Computed values

crystal & system & theory & mean Born effective charge of Mg [e] & mean Born effective charge of Zr [e] & mean Born effective charge of W [e] & mean Born effective charge of O [e] \\
\hline
ZrO$_2$:Mg,W (6.25 and 6.25 cat%, respectively) in the monoclinic P21/c phase & stress-free, one quasi-random Zr28Mg2W2O64 cell & r2SCAN+rVV10 & 2.39 & 5.31 & 6.90 & -2.61 \\